Calculated properties

| Crystal | Space group | Method | Remark | Ag2HgGeS2Se2–Ag2HgGeTe2Se2 mixing energy (C2 endmembers as reference) [meV atom⁻¹] |
|---|---|---|---|---|
| Ag4Hg2Ge2Te3SSe4 | P1 | HSE06 | doubtful: it includes the strain energy of another functional's geometry | 9.891 |